crystal & system & theory & remark & harmonic vibrational frequency of the band's lowest mode [cm-1] & maximum harmonic wavenumber among the band's modes [cm-1] \\
\hline
low-cristobalite SiO$_{2}$(101) (single-silanol coverage: 4.9 nm⁻²) & band of the bend of CH bonded to two C and Zr (the 5th highest in wavenumber of 6 such; 2 modes per cell) at the reacting site after the step O-SiMe3* + ZrCp(NMe2)3 → O-Zr(C5H5)(NMe2)2* + SiMe3(NMe2) (earlier: SiMe3(NMe2) binds at O-H and loses NMe2 as HNMe2), 1.6 nm² supercell & r2SCAN+rVV10 & such values missed their lab check in r2SCAN+rVV10; the product may have lower forms & 905 & 914 \\